Calculations on Ca replacing Zr in tetragonal ZrSiO4 in #141 (using elemental reference phases for the atomic chemical potentials) with HSE (remark: a hybrid suits this metal reservoir poorly; not checked against measurements) yield a formation energy with Fermi level in mid gap of 3.66 eV, a most stable charge with Fermi level in mid gap of -2 e, a formation energy with Fermi level at valence band top (charge 0) of 8.19 eV and a formation energy with Fermi level at valence band top (charge -2) of 10.12 eV.
With HSE, we obtain for Cu in an interstitial position in tetragonal GeO2 (using elemental reference phases for the atomic chemical potentials) (remark: a lower state may be missing; not checked against measurements) a formation energy with Fermi level in mid gap of 2.73 eV, a most stable charge with Fermi level in mid gap of 2 e, a formation energy with Fermi level at valence band top (charge +2) of -1.05 eV and a formation energy with Fermi level at valence band top (charge +1) of 1.53 eV.
With rev-vdW-DF2 with HSE06 band edges, we obtain for Ga on Ge's site in Ge4Se3S in P-1 (an ordered alloy, on the 2i site with 1 S + 2 Se neighbours at a mean 2.53 Å, with the pure elements as reservoirs) (remark: not checked against measurements) a formation energy with Fermi level in mid gap of -0.09 eV and a most stable charge with Fermi level in mid gap of -1 e.
Calculations on Mn in an interstitial position in rhombohedral Bi3SbTe6 in #166 (chemically ordered alloy, elemental reservoirs (Δμi = 0 for all species)) with rev-vdW-DF2 with HSE06 band edges (remark: a lower state may be missing; not checked against measurements) yield a formation energy with Fermi level in mid gap of 0.49 eV and a most stable charge with Fermi level in mid gap of 2 e.
With rev-vdW-DF2 with HSE06 band edges, we obtain for Re replacing Al in monoclinic ScAl7N8 in #8 (ordered compound, not a random alloy, Wyckoff site 2a, 4 × N at d_avg = 1.91 Å, Δμi = 0 for every element i (relative to the pure element)) (remark: not checked against measurements) a formation energy with Fermi level in mid gap of 5.95 eV and a most stable charge with Fermi level in mid gap of 1 e.
Calculations on Be replacing Zn in tetragonal MgZnSe2 in #115 (chemically ordered alloy, elemental reservoirs (Δμi = 0 for all species)) with r²SCAN+rVV10 with HSE06 band edges (remark: not checked against measurements) yield a formation energy with Fermi level in mid gap of 0.03 eV and a most stable charge with Fermi level in mid gap of 0.00 e.
With HSE, we obtain for Fe replacing Al in cubic Ga7AlAs8 in #216 (chemically ordered alloy, elemental reservoirs (Δμi = 0 for all species)) (remark: a hybrid suits this metal reservoir poorly; not checked against measurements) a formation energy with Fermi level in mid gap of 1.32 eV, a most stable charge with Fermi level in mid gap of -1 e, a formation energy with Fermi level at valence band top (charge 0) of 1.66 eV and a formation energy with Fermi level at valence band top (charge -1) of 2.06 eV.
With rev-vdW-DF2 with HSE06 band edges, we obtain for vanadium replacing Zn in zinc-blende ZnS in #216 (using elemental reference phases for the atomic chemical potentials) (remark: not checked against measurements) a formation energy with Fermi level in mid gap of 0.93 eV and a most stable charge with Fermi level in mid gap of 1 e.
With rev-vdW-DF2 with HSE06 band edges, we obtain for Rh replacing Ga in cubic Ga3AlP4 in #215 (chemically ordered alloy, elemental reservoirs (Δμi = 0 for all species)) (remark: a lower state may be missing; not checked against measurements) a formation energy with Fermi level in mid gap of 1.72 eV and a most stable charge with Fermi level in mid gap of 0.00 e.
Calculations on K in an interstitial position in orthorhombic Ta3N5 in #63 (using elemental reference phases for the atomic chemical potentials) with HSE (remark: a lower state may be missing; not checked against measurements) yield a formation energy with Fermi level in mid gap of 0.34 eV, a most stable charge with Fermi level in mid gap of 1 e and a formation energy with Fermi level at valence band top (charge +1) of -0.79 eV.
Calculations on Ag in an interstitial position in cubic Al4Sb3As in #215 (chemically ordered alloy, elemental reservoirs (Δμi = 0 for all species)) with r²SCAN+rVV10 with HSE06 band edges (remark: a lower state may be missing; not checked against measurements) yield a formation energy with Fermi level in mid gap of 1.12 eV and a most stable charge with Fermi level in mid gap of 1 e.
Calculations on Ag in an interstitial position in cubic InAl3P4 in #215 (chemically ordered alloy, elemental reservoirs (Δμi = 0 for all species)) with HSE (remark: a lower state may be missing; not checked against measurements) yield a formation energy with Fermi level in mid gap of 1.77 eV, a most stable charge with Fermi level in mid gap of 1 e and a formation energy with Fermi level at valence band top (charge +1) of 0.57 eV.
With HSE, we obtain for Mo replacing In in tetragonal InAlP2 in #115 (using elemental reference phases for the atomic chemical potentials) (remark: a hybrid suits this metal reservoir poorly; not checked against measurements) a formation energy with Fermi level in mid gap of 2.13 eV, a most stable charge with Fermi level in mid gap of 0.00 e, a formation energy with Fermi level at valence band top (charge +1) of 1.05 eV, a formation energy with Fermi level at valence band top (charge 0) of 2.13 eV and a formation energy with Fermi level at valence band top (charge -1) of 4.03 eV.
With r²SCAN with HSE06 band edges, we obtain for H in an interstitial position in cubic MgZn3Se4 in #215 (chemically ordered alloy, elemental reservoirs (Δμi = 0 for all species)) (remark: a lower state may be missing; not checked against measurements) a formation energy with Fermi level in mid gap of 1.17 eV and a most stable charge with Fermi level in mid gap of 1 e.
Calculations on Na in an interstitial position in triclinic Ge4SeS3 in #2 (chemically ordered alloy, elemental reservoirs (Δμi = 0 for all species)) with rev-vdW-DF2 with HSE06 band edges (remark: a lower state may be missing; not checked against measurements) yield a formation energy with Fermi level in mid gap of 0.29 eV and a most stable charge with Fermi level in mid gap of 1 e.
Calculations on Zn in an interstitial position in rock-salt PbSe in #225 (using elemental reference phases for the atomic chemical potentials) with r²SCAN+rVV10 with HSE06 band edges (remark: a lower state may be missing; not checked against measurements) yield a formation energy with Fermi level in mid gap of 0.53 eV and a most stable charge with Fermi level in mid gap of 2 e.
With rev-vdW-DF2 with HSE06 band edges, we obtain for Ru replacing Al in normal spinel MgAl2O4 (using elemental reference phases for the atomic chemical potentials) (remark: not checked against measurements) a formation energy with Fermi level in mid gap of 6.72 eV and a most stable charge with Fermi level in mid gap of 0.00 e.
With HSE, we obtain for H in an interstitial position in cubic MgZn7Se8 in #216 (chemically ordered alloy, elemental reservoirs (Δμi = 0 for all species)) (remark: a lower state may be missing; not checked against measurements) a formation energy with Fermi level in mid gap of 1.23 eV, a most stable charge with Fermi level in mid gap of 1 e, a formation energy with Fermi level at valence band top (charge +1) of -0.02 eV and a formation energy with Fermi level at valence band top (charge -1) of 3.39 eV.
With HSE, we obtain for Mn replacing Al in cubic GaAl3P4 in #215 (chemically ordered alloy, elemental reservoirs (Δμi = 0 for all species)) (remark: a hybrid suits this metal reservoir poorly; not checked against measurements) a formation energy with Fermi level in mid gap of 0.67 eV, a most stable charge with Fermi level in mid gap of -1 e, a formation energy with Fermi level at valence band top (charge +1) of 1.12 eV, a formation energy with Fermi level at valence band top (charge 0) of 1.30 eV and a formation energy with Fermi level at valence band top (charge -1) of 1.82 eV.
With r²SCAN with HSE06 band edges, we obtain for Ge replacing Al in cubic Al8SbAs7 in #216 (ordered alloy, 16e Wyckoff site, As3Sb1 coordination, average bond length 2.49 Å, chemical potentials of the pure elements) (remark: not checked against measurements) a formation energy with Fermi level in mid gap of 1.19 eV and a most stable charge with Fermi level in mid gap of 1 e.
With r²SCAN with HSE06 band edges, we obtain for Sc replacing Ta in ferroelectric SrBi2Ta2O9 (using elemental reference phases for the atomic chemical potentials) (remark: not checked against measurements) a formation energy with Fermi level in mid gap of 1.49 eV and a most stable charge with Fermi level in mid gap of -2 e.
With rev-vdW-DF2 with HSE06 band edges, we obtain for Nb replacing In in cubic InAl3As4 in #215 (chemically ordered alloy, elemental reservoirs (Δμi = 0 for all species)) (remark: not checked against measurements) a formation energy with Fermi level in mid gap of 1.92 eV and a most stable charge with Fermi level in mid gap of 0.00 e.
With rev-vdW-DF2 with HSE06 band edges, we obtain for Fe on Y's site in rhombohedral YOF in R-3m (with the pure elements as reservoirs) (remark: not checked against measurements) a formation energy with Fermi level in mid gap of 7.13 eV and a most stable charge with Fermi level in mid gap of 0.00 e.
Calculations on Pd replacing La in cubic La2O3 in #206 (substitutional 8a site bonded to 6 O, mean bond length at the site 2.45 Å, atoms exchanged with the pure elemental phases) with r²SCAN with HSE06 band edges (remark: not checked against measurements) yield a formation energy with Fermi level in mid gap of 9.36 eV and a most stable charge with Fermi level in mid gap of -1 e.